gaseous BH2(NCO)⁺, doublet, cation of: (isocyanato)borane | ωB97X-D3(BJ) | Hirshfeld charge on B: 0.38 e | Hirshfeld charge per H atom: 0.09 e | Hirshfeld charge on the isocyanato ligand: 0.44 e | net Hirshfeld spin population at the B site: 0.12 | Hirshfeld spin population on each H atom: 0.15 | Hirshfeld spin population on the isocyanato ligand: 0.59
gaseous BH2⁺, singlet, cation of: boron dihydride | ωB97X-D3(BJ) | Hirshfeld charge on B: 0.81 e | Hirshfeld charge per H atom: 0.09 e
gaseous BCl3(py), name: trichloro(pyridine)boron | ωB97X-D3(BJ) | Hirshfeld charge on B: 0.08 e | lowest Hirshfeld (stockholder) charge at any one chlorine centre: -0.18 e | most positive stockholder (Hirshfeld) charge of any Cl atom: -0.15 e | Hirshfeld charge on the pyridine ligand: 0.42 e
gaseous BCl⁺, doublet, cation of: boron monochloride | ωB97X-D3(BJ) | Hirshfeld charge on B: 0.64 e | Hirshfeld charge on Cl: 0.36 e | net Hirshfeld spin population at the B site: 0.94 | net Hirshfeld spin population at the Cl site: 0.06
gaseous BH(OEt), name: ethoxohydridoboron | ωB97X-D3(BJ) | Hirshfeld charge on B: 0.10 e | net Hirshfeld charge on the single-atom hydrogen ligand of the central boron: -0.05 e | ethoxide ligand charge (Hirshfeld): -0.05 e | net Hirshfeld spin population at the B site: 0.77 | Hirshfeld spin population on the terminal H atom bonded to the central B: 0.09 | sum of Hirshfeld atomic spin populations over the ethoxide ligand: 0.14
gaseous B(NH3)⁻, singlet, in loosely held pieces, anion of: ammineboron | ωB97X-D3(BJ) | Hirshfeld charge on B: -0.47 e
gaseous BH3(py), name: trihydrido(pyridine)boron | ωB97X-D3(BJ) | Hirshfeld charge on B: -0.09 e | Hirshfeld charge on each terminal H atom bonded to the central B: -0.10 e | Hirshfeld charge on the pyridine ligand: 0.40 e
gaseous B(SiH3)2⁺, singlet, cation of: bis(silyl)boron | ωB97X-D3(BJ) | Hirshfeld charge on B: 0.33 e | Hirshfeld charge on each silyl ligand: 0.33 e
gaseous BCl(OMe), name: chloro(methoxo)boron | ωB97X-D3(BJ) | Hirshfeld charge on B: 0.13 e | Hirshfeld charge on Cl: -0.09 e | Hirshfeld (stockholder) charge of coordinated methoxide: -0.04 e | net Hirshfeld spin population at the B site: 0.74 | net Hirshfeld spin population at the Cl site: 0.14 | Hirshfeld spin population on the methoxo ligand: 0.13
gaseous BH2Ph⁻, doublet, anion of: phenylborane | ωB97X-D3(BJ) | Hirshfeld charge on B: -0.12 e | Hirshfeld charge on each terminal H atom bonded to the central B: -0.13 e | Hirshfeld charge on the phenyl ligand: -0.62 e | net Hirshfeld spin population at the B site: 0.41 | Hirshfeld spin population of each monatomic H ligand on the central B: 0.03 | Hirshfeld spin population on the phenyl ligand: 0.53
gaseous BCl(OEt)⁺, singlet, cation of: chloro(ethoxo)boron | ωB97X-D3(BJ) | Hirshfeld charge on B: 0.49 e | Hirshfeld charge on Cl: 0.20 e | ethoxide ligand charge (Hirshfeld): 0.30 e
gaseous BH(NH2)⁻, singlet, anion of: amidohydridoboron | ωB97X-D3(BJ) (remark: more diffuse functions might bind the anion more; the ion is at best metastable) | Hirshfeld charge on B: -0.61 e | net Hirshfeld charge on the single-atom hydrogen ligand of the central boron: -0.16 e | total Hirshfeld charge of the coordinated NH2 group: -0.22 e
gaseous BH(OH)⁻, singlet, anion of: hydrido(hydroxo)boron | ωB97X-D3(BJ) | Hirshfeld charge on B: -0.58 e | net Hirshfeld charge on the single-atom hydrogen ligand of the central boron: -0.17 e | charge on the hydroxy group from Hirshfeld population analysis: -0.25 e
gaseous BMe3(OH2), name: aquatrimethylboron | ωB97X-D3(BJ) | Hirshfeld charge on B: 0.11 e | Hirshfeld charge per methyl ligand: -0.13 e | Hirshfeld charge on the aqua ligand: 0.26 e
gaseous B(vinyl)Cl2⁺, doublet, cation of: dichloro(vinyl)borane | ωB97X-D3(BJ) | Hirshfeld charge on B: 0.21 e | Hirshfeld charge on the vinyl group: 0.59 e | lowest Hirshfeld (stockholder) charge at any one chlorine centre: 0.08 e | most positive stockholder (Hirshfeld) charge of any Cl atom: 0.11 e | net Hirshfeld spin population at the B site: 0.04 | sum of Hirshfeld atomic spin populations over the vinyl ligand: 0.83
gaseous BMe2(OH), name: hydroxydimethylborane | ωB97X-D3(BJ) | Hirshfeld charge on B: 0.22 e | Hirshfeld charge per methyl ligand: -0.07 e | charge on the hydroxy group from Hirshfeld population analysis: -0.08 e
gaseous BCl2(NH2)⁺, doublet, cation of: aminodichloroborane | ωB97X-D3(BJ) | Hirshfeld charge on B: 0.26 e | Hirshfeld charge per Cl atom: 0.11 e | total Hirshfeld charge of the coordinated NH2 group: 0.53 e | net Hirshfeld spin population at the B site: 0.02 | Hirshfeld spin population on each Cl atom: 0.07 | spin population of the amido fragment from Hirshfeld analysis: 0.83
gaseous B(PH3)⁺, singlet, cation of: (phosphine)boron | ωB97X-D3(BJ) | Hirshfeld charge on B: 0.37 e | Hirshfeld fragment charge q(phosphine): 0.63 e
gaseous BBr3(py)⁺, doublet, cation of: tribromo(pyridine)boron | ωB97X-D3(BJ) | Hirshfeld charge on B: 0.09 e | lowest Hirshfeld (stockholder) charge at any one bromine centre: -0.01 e | most positive stockholder (Hirshfeld) charge of any Br atom: 0.17 e | Hirshfeld charge on the pyridine ligand: 0.58 e | net Hirshfeld spin population at the B site: 0.02 | minimum Hirshfeld spin population on any Br atom: 0.00
gaseous BCl2(OMe), name: dichloro(methoxy)borane | ωB97X-D3(BJ) | Hirshfeld charge on B: 0.22 e | Hirshfeld charge per Cl atom: -0.08 e | Hirshfeld (stockholder) charge of coordinated methoxide: -0.06 e
gaseous BMeCl, name: chloro(methyl)boron | ωB97X-D3(BJ) | Hirshfeld charge on B: 0.10 e | Hirshfeld (stockholder) charge of the coordinated methyl group: -0.03 e | Hirshfeld charge on Cl: -0.06 e | net Hirshfeld spin population at the B site: 0.74 | Hirshfeld spin population of the methyl group: 0.12 | net Hirshfeld spin population at the Cl site: 0.14
gaseous BH, name: boron monohydride | ωB97X-D3(BJ) | Hirshfeld charge on B: 0.07 e | Hirshfeld charge on H: -0.07 e
gaseous BMeCl⁺, singlet, cation of: chloro(methyl)boron | ωB97X-D3(BJ) | Hirshfeld charge on B: 0.47 e | Hirshfeld (stockholder) charge of the coordinated methyl group: 0.25 e | Hirshfeld charge on Cl: 0.28 e
gaseous BCl2(OEt), name: dichloro(ethoxy)borane | ωB97X-D3(BJ) | Hirshfeld charge on B: 0.21 e | lowest Hirshfeld (stockholder) charge at any one chlorine centre: -0.09 e | most positive stockholder (Hirshfeld) charge of any Cl atom: -0.08 e | ethoxide ligand charge (Hirshfeld): -0.05 e
gaseous BHEt, name: ethylhydridoboron | ωB97X-D3(BJ) | Hirshfeld charge on B: 0.10 e | net Hirshfeld charge on the single-atom hydrogen ligand of the central boron: -0.06 e | net Hirshfeld charge on the Et ligand: -0.05 e | net Hirshfeld spin population at the B site: 0.79 | Hirshfeld spin population on the terminal H atom bonded to the central B: 0.07 | Hirshfeld spin pop. on Et: 0.15
gaseous BMe2(OCH2CF3), name: dimethyl(2,2,2-trifluoroethoxy)borane | ωB97X-D3(BJ) | Hirshfeld charge on B: 0.23 e | least positive Hirshfeld charge on one methyl ligand: -0.07 e | maximum Hirshfeld charge on a single methyl ligand: -0.06 e | Hirshfeld charge on the 2,2,2-trifluoroethoxo ligand: -0.10 e
gaseous BMe(OH)2, name: dihydroxy(methyl)borane | ωB97X-D3(BJ) | Hirshfeld charge on B: 0.26 e | Hirshfeld (stockholder) charge of the coordinated methyl group: -0.07 e | lowest charge on any coordinated OH group from Hirshfeld population analysis: -0.10 e | most positive Hirshfeld fragment charge of a hydroxo (OH) ligand: -0.09 e
gaseous BF(NH2)⁺, singlet, cation of: amidofluoroboron | ωB97X-D3(BJ) | Hirshfeld charge on B: 0.68 e | Hirshfeld charge on F: 0.03 e | total Hirshfeld charge of the coordinated NH2 group: 0.29 e
gaseous BCl2Br, name: bromodichloroborane | ωB97X-D3(BJ) | Hirshfeld charge on B: 0.14 e | Hirshfeld charge per Cl atom: -0.05 e | Hirshfeld charge on Br: -0.04 e
gaseous BH2(CF3), name: (trifluoromethyl)borane | ωB97X-D3(BJ) | Hirshfeld charge on B: 0.20 e | Hirshfeld charge per H atom: -0.04 e | Hirshfeld charge q(CF₃): -0.13 e
gaseous BCl(NEt2)⁺, singlet, cation of: chloro(diethylamido)boron | ωB97X-D3(BJ) | Hirshfeld charge on B: 0.36 e | Hirshfeld charge on Cl: 0.18 e | NEt2 ligand charge (Hirshfeld): 0.46 e